Calculated properties

SevenNet-0 (machine-learned potential) gives CuGaRbN2 (#115) a volume of 17.3 Å³ per atom.